compound	symmetry	system	functional	remark	result
free pair of neutral argon and rhenium atoms	-	lowest unrestricted SCF solution located	scalar-relativistic r²SCAN	-	expectation value of the S² operator with the atoms 2.2 Å apart 8.78; expectation value of the S² operator with the atoms 2.4 Å apart 8.79; expectation value of the S² operator with the atoms 2.6 Å apart 8.79; expectation value of the S² operator with the atoms 2.8 Å apart 8.79; expectation value of the S² operator with the atoms 3 Å apart 8.79; expectation value of the S² operator with the atoms 3.25 Å apart 8.79
monoclinic HfO2	-	Ag interstitial (Ag_i), total magnetic moment 0 μB for q = +1 and 1 μB for q = 0	DD-r²SCAN	one charge is never the lowest (negative U); from an extrapolated curve; such values missed their lab check	Franck–Condon energy EFC in final charge state 0, from the ground-state geometry of initial charge state +1 0.96 eV; Huang-Rhys parameter for charge state 0, from the relaxed geometry of charge state +1 26
single N-for-O substitution in an amorphous oxide with cation composition In:Ga:Zn = 3:2:1	-	O position with first-shell Ga at 1.86, 1.95 Å and In at 2.15 Å in the undefected host, EF at the CB minimum, (1/2)N2 and (1/2)O2 as energy references	HISS	a learned potential made the glass; not checked against measurements, and a related check on crystals missed; one site in one model	defect formation energy, q = +1 5.67 eV; defect formation energy, q = -1 3.61 eV
the gas-phase dissociative ionization e⁻ + Si(NEt2)(OMe)2 → Si(OMe)2 + NEt2⁺ (rearranged) + 2 e⁻	-	-	ωB97M-V//ωB97X-D3(BJ)	not checked against measurements	reaction threshold energy from thermochemistry at 0 K 6.83 eV
CoH(PF3)4 adspecies on the Si termination of CoSi2(111)	-	-	RPBE//rev-vdW-DF2	the same calculation in rev-vdW-DF2 missed its lab check	chemisorption or physisorption energy (negative if bound) 0.27 eV; formation energy referenced to solid Co and gas-phase HF, PH3 and H2 -5.22 eV
reactant-side complex (gas-phase oxidative addition, CuCl + SiH2Cl2 → CuH(SiHCl2)Cl)	-	2S+1 = 1	ωB97X-D3(BJ)	-	d(Si–H) for the bond broken by the reaction 1.47 angstrom; Mayer bond order of the Si–H bond broken in the reaction 0.95; copper–silicon distance for the bond that the reaction forms 2.86 angstrom; Cu-Si MBO (bond formed on reaction) 0.11; copper–hydrogen distance for the bond that the reaction forms 3.01 angstrom; Cu-H MBO (bond formed on reaction) 0.00
methylated amorphous SiO2 (a model of SiOCH), with 2.8 Si-CH3 and 1.4 OH per nm²	-	reaction O-H* + Ru(tmm)(CO)3 → O-Ru(CO)3(tmm·H)* (Ru(tmm)(CO)3 = tricarbonyl(trimethylenemethane)ruthenium) at a full inhibitor layer of butyltrihydroxysilane (bound by Si(nBu)(OH)3 → SiC4H11O3* + H*; 2.8 per nm²), 1.45 nm² cell, gas at 10 Pa	transition-state theory on ωB97M-V//r²SCAN+rVV10	not checked against measurements; from a constrained structure, not a true saddle; one patch of a glass that a learned potential made; the product can fall back, so it assumes a further step that takes 1 s; the slab may have a lower form; the true top may be higher; with estimated vibrations	log10 of the site-normalized net reaction rate in s⁻¹ at 150 °C, with competing channels neglected -20.5; log10 of the site-normalized net reaction rate in s⁻¹ at 250 °C, with competing channels neglected -19.2; log10 of the site-normalized net reaction rate in s⁻¹ at 350 °C, with competing channels neglected -18.3
H atom transfer from adsorbed Ta(CH3) to the Si-terminated TaSi2(10-12) surface, leaving Ta(CH2)*	-	-	harmonic transition-state theory on optB88-vdW//rev-vdW-DF2	the same calculation in rev-vdW-DF2 missed its lab check on barriers; the barrier may be too low, as DFT didn't follow the whole path	decadic logarithm of the forward rate coefficient in s⁻¹ at 200 °C 1.4; decadic logarithm of the forward rate coefficient in s⁻¹ at 300 °C 3.2; decadic logarithm of the forward rate coefficient in s⁻¹ at 400 °C 4.4; log10(k_rev/s⁻¹) at 300 °C, per site at unit coverages 6.7
4H-SiC(0001), with one OH on each top Si atom	-	band of the antisymmetric deformation of CH3 bonded to Si (6 modes per cell) at the reacting site after the step O-H* + SiMe3(NMe2) → O-SiMe3* + HNMe2, 1.0 nm² cell	rev-vdW-DF2	not checked against measurements; an idealized termination; the product may have lower forms	surface-normal component of the infrared intensity per cell 6.8 km/mol
Si	-	Zn on a lattice site neighboring the Cu interstitial (Zn_Si–Cu_i), charge +1, spin 1, about C3v symmetry, nucleus: Si with 1 Zn at 2.27 Å and 3 Si at 2.33 Å, 4.11 Å from the atom with the most spin	DD-PBE0 on HSE06 geometries	the ground state is unsure; probably depends on the cell's size; the isotropic part lacks core polarization	²⁹Si Fermi contact term 4.54 MHz; axial component b of the ²⁹Si hyperfine tensor (A∥ = a + 2b) 0.87 MHz
vacant O site near the boundary between non-crystalline SiO2 and non-crystalline InGaZnO4	-	1.6 Å into the amorphous SiO2 from interface 1, total charge 0, reaction: the O vacancy + H2 → 2 H on its cations	HSE06 hybrid DFT	one path at one site in one model; the bonds that change differ from those named; may include a change elsewhere in the stack; not checked against measurements	EIS − E(site⁰) − E(H2, gas) 0.01 eV; apparent reaction barrier measured from the isolated neutral site and gaseous H2 1.85 eV; formation energy of the final state from the neutral site and gas-phase H2 -0.35 eV
TiN(001)–amorphous HfO2–TiN(001) junction with O added at an areal density of 5.2 nm⁻²	-	Hf atom (bonded to 6 O at 2.00 to 2.31 Å and 1 F at 2.08 Å; bonded to the added F; 3.2 Å into the amorphous HfO2 from the electrode's outer plane) at interstitial F (2.5 Å into the amorphous HfO2 from the electrode's outer plane) in a stack	r²SCAN ΔSCF	atoms' shifts narrowly missed their lab check; one small model of the interface; the stack has a lower, rebuilt form; includes a wider rearrangement of the stack; atoms move off their sites; the frozen core made Hf's shifts 21% too large in test molecules	Hf 4f BE shift vs. the same atom without the defect 0.01 eV
clean α-Al2O3(0001) slab	-	O atom (in C2H3O2; bonded to C; accepting an H bond from O) of reacted acetic acid (split into C2H3O2 (on Al) and H (on O)), coverage = 0.73/nm2	r²SCAN+rVV10	other products may be lower	O-C bond distance 1.24 angstrom; hydrogen-bond distance to the H of the donor O–H group 1.52 angstrom; height h above the top non-H atom of the adsorbate-free slab 2.3 angstrom
OH⁺ + WF3 + 2e⁻ fragmentation channel of gas-phase WF3(OH) under electron impact	-	-	ωB97M-V//ωB97X-D3(BJ)	not checked against measurements; a ground state's spin is unsure	reaction threshold energy from thermochemistry at 0 K 17.60 eV
amorphous ternary oxide containing indium and gallium in a mole ratio of 1 to 2	-	O atom (bonded to 3 Ga; 2.79 Å from the defect) at an O vacancy (charge +2; the missing O was bonded to 4 Ga; nearest metals Ga at 2.1 Å, Ga at 2.1 Å, Ga at 2.1 Å, Ga at 2.2 Å and Ga at 3.3 Å)	r2SCAN meta-GGA	such values missed their lab check; a learned potential made the glass	NQCC C_Q for ¹⁷O 6.98 MHz; asymmetry ηQ of the quadrupole coupling tensor 0.46
the aqueous equilibrium [Sn(NH3)4]²⁺ + NH3 ⇌ [Sn(NH3)5]²⁺	-	-	DLPNO-CCSD(T)/CBS//B3LYP-D4 plus ωB97M-V/SMD solvation with no outer waters	the same calculation in ωB97M-V/SMD missed its lab check; the method's mean absolute error on like measurements is 9.5 log units	log K for binding at 25 °C -3.2
reaction RuO(dmpd)* → Ru(dmpd)* + O* on Ru(0001)	-	dmpd: 2,4-dimethylpentadienyl	harmonic transition-state theory on RPBE//rev-vdW-DF2	the barrier may be far too high, as the path may not begin at the reactant's lowest pose	decadic logarithm of the forward rate coefficient in s⁻¹ at 200 °C 11.3; decadic logarithm of the forward rate coefficient in s⁻¹ at 300 °C 11.5; decadic logarithm of the forward rate coefficient in s⁻¹ at 400 °C 11.7; log10(k_rev/s⁻¹) at 300 °C, per site at unit coverages 7.5
elementary step CH2NH* + * → CH2* + NH* on Mo(110)	-	-	optB88-vdW//rev-vdW-DF2	not checked against measurements	energy change of the surface reaction, each species adsorbed on its own -0.97 eV
gaseous FeCp(NH2)	-	name: amido(cyclopentadienyl)iron	ωB97X-D3(BJ)	-	Hirshfeld charge of the iron atom 0.38 e; Hirshfeld charge on the Cp ligand -0.14 e; Hirshfeld fragment charge of the amide (NH2) ligand -0.24 e; Fe Hirshfeld spin population 3.56; cyclopentadienyl ligand spin population from Hirshfeld analysis 0.24; Hirshfeld spin population on the NH2 ligand 0.19
amorphous In-Ga-Zn-O (In:Ga:Zn = 1:1:2)	-	O atom (bonded to 2 In and 2 Zn; to 1 In and 2 Zn without the defect; 3.56 Å from the defect) at an O vacancy holding one H (charge -1; as H on metal; the missing O was bonded to 1 In, 1 Ga and 2 Zn; nearest metals Zn at 2.0 Å, Ga at 2.0 Å, In at 2.1 Å, Zn at 2.3 Å and Zn at 3.4 Å)	HSE06 on r²SCAN geometries	such values missed their lab check; a learned potential made the glass; it may ionize in a larger cell; metals trap two of the electrons, and in HSE06 such forms are almost never as stable as charge +1	NQCC C_Q for ¹⁷O 2.41 MHz
amorphous In-Ga-Zn oxide (In:Ga:Zn = 1:3:2)	-	O atom (bonded to 1 In and 2 Ga at 1.90 to 2.07 Å), defect-free, quenched sample 7	r2SCAN meta-GGA	such values missed their lab check; a learned potential made the glass	NQCC C_Q for ¹⁷O 4.84 MHz; asymmetry ηQ of the quadrupole coupling tensor 0.26
gaseous GeF3I	-	name: trifluoroiodogermane	ωB97M-V//ωB97X-D3(BJ)	not checked against measurements; probably a little low, as the bonds to iodine come out too short	vertical electron affinity (VEA) 0.65 eV; anion vertical detachment energy 3.57 eV
beta-Si3N4	-	C interstitial (C_i), charge +3, Cs symmetry, local vibrational mode: the 3rd highest of 3, in a phonon gap	PBEsol at r²SCAN's lattice	its lab check passed, but had no case like this; may lie within the host's longitudinal optical band	harmonic vibrational wavenumber 747 cm⁻¹
C	Fd-3m	interstitial Mg, neutral, 1e20 defects/cm³	r²SCAN + T-matrix and Boltzmann transport	this method missed its lab check	average defect scattering rate of 4 THz phonons from the force-constant difference alone 1.7 ns⁻¹; average defect scattering rate of 6 THz phonons from the force-constant difference alone 11 ns⁻¹; average defect scattering rate of 8 THz phonons from the force-constant difference alone 53 ns⁻¹; average defect scattering rate of 12 THz phonons from the force-constant difference alone 270 ns⁻¹; average defect scattering rate of 16 THz phonons from the force-constant difference alone 270 ns⁻¹; average defect scattering rate of 24 THz phonons from the force-constant difference alone 210 ns⁻¹